DFT results

* a-InGaZnO4 obtained at a quenching rate of 3 K ps⁻¹, Zn atom (bonded to 4 O; 2.32 Å from the defect) at interstitial H (charge -1; as a hydroxyl; nearest metals Zn at 2.3 Å, Zn at 2.6 Å, Zn at 2.6 Å, In at 2.7 Å and Zn at 2.9 Å): r²SCAN (remark: such values missed their lab check; a learned potential made the glass; metals trap two of the electrons, and in HSE06 such forms are almost never as stable as charge +1; includes a lasting rearrangement of the glass) ⁶⁷Zn quadrupolar coupling constant C_Q 11.2 MHz, EFG asymmetry parameter η 0.48